First-principles data

According to DFT (r2SCAN), the In_Si defect at film site 1 of Si/a-Mo₀.₃₃Si₀.₆₇ interface sample 3 (coordination environment: 2 Mo, 2 Si) has a dopant-induced volume change ΔV of 3.08 Å^3, an E_res after dopant removal of 0.00093 eV and a size of the volume change retained after the dopant is taken out of 0.057 Å^3. According to r²SCAN (our DFT code, on a learned potential's structure), the co-doped Σ19(116) Mo grain boundary (S in interstice 1, O in interstice 2, O substituting for Mo at the compact site) has a GB resistance-area product (RA) of 1.392 fΩ m². According to PET-MAD (a learned potential), the Si(110)/SiO₂ interface (model C) with an atom of sulfur migrating along Si³⁺–O–Si⁴⁺ (bridge 13, bridging angle 136°) has a migration barrier of 1.19 eV. According to DFT (r2SCAN), the S-decorated Cu Σ27(115) grain boundary (structure II, interstitial position 3) has a segregation energy per defect of -0.49 eV, an interfacial energy of the grain boundary of 0.34 J m⁻², a GB expansion eGB of 1.14 angstrom and a GB resistance-area product (RA) of 0.663 fΩ m². At the DFT (r2SCAN) level, the P_Si defect at film site 13 of Si/a-Ti₀.₅₀Si₀.₅₀ interface sample 8 (coordination environment: 6 Ti, 1 Si) shows a dopant-induced volume change ΔV of -0.567 Å^3, an E_res after dopant removal of 0.00025 eV and a size of the volume change retained after the dopant is taken out of 0.034 Å^3. At the HSE06+SOC level, sample 17 of the junction between amorphous Ti₀.₅₀(Si,Ge)0.50 and the underlying Si₀.₅Ge₀.₅ with one Sb atom in an interstice of the film (site 3, coordination shell of 4 Ti, 3 Ge and 3 Si) shows an energy of segregation from the bulk of -1.88 eV and a change in n-type Schottky barrier height of -0.014 eV. According to r²SCAN (our DFT code, on VASP's structure, spin orbit: False), indium incorporated on the silicon site surrounded by 3 Ti, 2 Ge and 1 Si (plane 1, site 1) in sample 3 of Si₀.₅Ge₀.₅ contacted with amorphous Ti₀.₆₂(Si,Ge)0.38 has an energy of segregation from the bulk of -1.00 eV and a change in n-type Schottky barrier height of -0.026 eV. At the DFT (r2SCAN) level, the antimony dopant replacing silicon at site 1 of atomic plane 3 (coordinated by 4 Si) at the interface between silicon and amorphous Ti₀.₅₀Si₀.₅₀, sample 7 shows a dopant-induced volume change ΔV of 8.40 Å^3, an E_res after dopant removal of 0.00051 eV and a size of the volume change retained after the dopant is taken out of 0.051 Å^3.